First-principles data

Mg2O3Zn in C2/m by GGA-PBE → shortest center-to-vertex distance in the Zn coordination polyhedron 2.160 Å, maximum first-shell bond length around zinc 2.172 Å
MgCdZnO3 in Cm by GGA-PBE → shortest center-to-vertex distance in the Zn coordination polyhedron 1.987 Å, maximum first-shell bond length around zinc 2.043 Å
Na6ZnSn2 in C2/m by GGA-PBEsol → shortest center-to-vertex distance in the Zn coordination polyhedron 2.559 Å, maximum first-shell bond length around zinc 2.559 Å
MgCd3Zn3O7 in Cm by GGA-PBE → shortest center-to-vertex distance in the Zn coordination polyhedron 1.989 Å, maximum first-shell bond length around zinc 2.027 Å